DFT results

Crystal & Space group & Case & Functional & Remark & Result & observed \\
\hline
orthorhombic ZnGeN₂ & Pna2₁ & - & r2SCAN meta-GGA & - & bulk modulus B_0 186 GPa & - \\
P-3m1 ZrTe2(0001) on Pnma Tl2BeF4(100) & - & - & r2SCAN+rVV10 & - & closest atomic contact across the interface 3.33 angstrom; interface dipole -0.106 eV & - \\
Sc₄Tl₂O & I4/mmm & - & r2SCAN meta-GGA & - & calculated electronic band gap 0.00 eV & - \\
Ca₂Ta₂O₇(110) (Fd3̄m) deposited on BaF₂(110) (Fm3̄m) & - & - & r2SCAN+rVV10 & - & work of separation (WoS) 0.593 J/m²; closest atomic contact across the interface 2.07 angstrom; interface dipole 1.33 eV & - \\
a-Ti₀.₈Si₀.₂O₂/4H-SiC & - & - & dielectric-dependent PBE0 & a learned potential made the glass & calculated insulator bandgap E_g 5.25 eV & - \\
Pm-3m ThTe(110) on P63/mmc LiO(11-20) & - & - & r2SCAN+rVV10 with HSE06 band edges & this method failed a lab check: a barrier's change between two metals on one substrate & E_c − E_F at the interface 0.621 eV; E_F − E_v at the interface 3.74 eV & - \\
orthorhombic Fe₃B & - & - & r2SCAN meta-GGA & - & work of adhesion to MgO(001) (r2SCAN) 0.77 J/m² & - \\
ZrRu(100) (Pm3̄m) deposited on HfB₁₂(100) (Fm3̄m) & - & - & r2SCAN+rVV10 & - & work of separation (WoS) 4.74 J/m²; closest atomic contact across the interface 2.05 angstrom; ΔΦ (ZrRu relative to HfB₁₂) -0.500 eV & - \\
NdSb(100) (Fm3̄m) deposited on Sr₃BiN(100) (Pm3̄m) & - & - & r2SCAN+rVV10 & - & closest atomic contact across the interface 2.25 angstrom; interface dipole 1.97 eV & - \\
Fe₂O₃(011̄2) (R3̄c)/Cr₂O₃(011̄2) (R3̄c), fit 2 & - & - & r2SCAN+rVV10 with HSE06 band edges & - & E_v(Fe₂O₃) - E_v(Cr₂O₃) 0.104 eV; E_c(Fe₂O₃) - E_c(Cr₂O₃) -0.998 eV & - \\
Mo₃Ga(111) (Pm3̄n) deposited on Ba₄Ta₂O₉(0001) (P6₃/m) & - & - & r2SCAN+rVV10 & this method failed a lab check: work of separation & work of separation (WoS) 1.32 J/m² & - \\
Fm-3m Al(111) on P63/mmc MgMoN2(0001) & - & - & r2SCAN+rVV10 & - & closest atomic contact across the interface 2.96 angstrom; interface dipole 0.804 eV & - \\
monolayer WSe2 on Rh(100) & - & - & r2SCAN+rVV10 with HSE06 band edges & this method failed a lab check: a barrier's change between two contacts, against spectra & E_c − E_F at the interface 0.951 eV; E_F − E_v at the interface 0.798 eV & - \\
R-3m AgScO2(11-20) on P42/nmc ZrO2(101) & - & - & r2SCAN+rVV10 with HSE06 band edges & - & E_v(AgScO₂) - E_v(ZrO₂) 1.53 eV; E_c(AgScO₂) - E_c(ZrO₂) -0.637 eV & - \\
Fm-3m AgCl(110) on P42/mnm SnO2(100), fit 3 & - & - & r2SCAN+rVV10 with HSE06 band edges & - & E_v(AgCl) - E_v(SnO₂) 2.42 eV; E_c(AgCl) - E_c(SnO₂) 1.92 eV & - \\
Na(100) (Im3̄m) deposited on CoSn₂(101) (I4/mcm) & - & - & r2SCAN+rVV10 & - & work of separation (WoS) 0.998 J/m²; closest atomic contact across the interface 2.70 angstrom; ΔΦ (Na relative to CoSn₂) -1.76 eV & - \\
Cu(111) (Fm3̄m) deposited on Ca₃PN(110) (Pm3̄m) & - & - & r2SCAN+rVV10 & this method failed a lab check: work of separation & work of separation (WoS) 1.09 J/m² & - \\
CaSe(100) (Fm3̄m)/BaZnF₄(010) (Cmc2₁) & - & - & r2SCAN+rVV10 with HSE06 band edges & - & E_v(CaSe) - E_v(BaZnF₄) 4.80 eV; E_c(CaSe) - E_c(BaZnF₄) 0.482 eV & - \\
Au(111) (Fm3̄m) deposited on CdSe(0001)A (P6₃mc) & - & - & r2SCAN+rVV10 & this method failed a lab check: work of separation & work of separation (WoS) 0.828 J/m² & - \\
LiTa₃O₈(110) (C2/c) deposited on NaBr(110) (Fm3̄m) & - & - & r2SCAN+rVV10 & - & work of separation (WoS) 0.572 J/m²; closest atomic contact across the interface 2.27 angstrom; interface dipole 1.82 eV & - \\
interface of Hg₀.₂₅Cd₀.₆₈₇₅Mg₀.₀₆₂₅Te with InSb grown on InSb(110) & - & - & HSE06 + SOC & - & E_v(Hg₀.₂₅Cd₀.₆₈₇₅Mg₀.₀₆₂₅Te) - E_v(InSb) -0.549 eV; calculated E_g(Hg₀.₂₅Cd₀.₆₈₇₅Mg₀.₀₆₂₅Te) 0.887 eV; calculated E_g(InSb) 0.0771 eV & - \\
WSe₂(0001) (P6₃/mmc)/MoSe₂(0001) (P6₃/mmc) & - & - & r2SCAN+rVV10 with HSE06 band edges & - & E_v(WSe₂) - E_v(MoSe₂) 0.169 eV; E_c(WSe₂) - E_c(MoSe₂) 0.183 eV & the interface of WSe2 with MoSe2: valence band offset 300 meV (WSe2's edge is the higher, monolayer heterobilayer, valence band edge at K, sub-micrometer ARPES) \\
I4/mmm WSi2(110) on P63/mmc MoTe2(0001), fit 2 & - & - & r2SCAN+rVV10 & this method failed a lab check: work of separation & work of separation (WoS) 0.860 J/m² & - \\
P4/mmm MnIr(112) on Pmmn Ag3Sn(100) & - & - & r2SCAN+rVV10 & - & work of separation (WoS) 2.78 J/m²; closest atomic contact across the interface 2.63 angstrom; ΔΦ (MnIr relative to Ag₃Sn) -0.191 eV & - \\
Pd₃Te₂(110) (Cmcm) deposited on Cu(111) (Fm3̄m), fit 4 & - & - & r2SCAN+rVV10 & - & work of separation (WoS) 2.23 J/m²; closest atomic contact across the interface 2.45 angstrom; ΔΦ (Pd₃Te₂ relative to Cu) -0.0186 eV & - \\
CdAlBiTe & R3m & (011̄5) surface plane & r2SCAN meta-GGA & may be polar & surface formation energy 0.46 J/m² & - \\
CaWO₄(001) (I4₁/a) deposited on ZrO₂(100) (P4₂/nmc), fit 2 & - & - & r2SCAN+rVV10 & - & work of separation (WoS) 0.977 J/m²; closest atomic contact across the interface 2.24 angstrom; interface dipole 0.434 eV & - \\
P-3m1 MgCl2(0001) on R-3c AlF3(0001) & - & - & r2SCAN+rVV10 with HSE06 band edges & - & E_v(MgCl₂) - E_v(AlF₃) 5.51 eV; E_c(MgCl₂) - E_c(AlF₃) 1.76 eV & - \\
1L-CH/1L-SnSe₂ & - & - & r2SCAN+rVV10 with HSE06 band edges & unreliable, as it has next to no gap & E_c(CH) - E_c(SnSe₂) 3.49 eV & - \\
P21/c ZnAs2(100) on C2/m As2Te3(001) & - & - & r2SCAN+rVV10 & - & work of separation (WoS) 0.435 J/m²; closest atomic contact across the interface 2.58 angstrom; interface dipole -0.226 eV & - \\
SrIn₂O₄(001) (Pnma)/Si(110) (Fd3̄m), fit 3 & - & - & r2SCAN+rVV10 with HSE06 band edges & - & E_v(SrIn₂O₄) - E_v(Si) -3.23 eV; E_c(SrIn₂O₄) - E_c(Si) -0.859 eV & - \\
HfN(100) (Fm3̄m) deposited on CuInTe₂(001) (I4̄2d) & - & - & r2SCAN+rVV10 & this method failed a lab check: work of separation & work of separation (WoS) 1.53 J/m² & - \\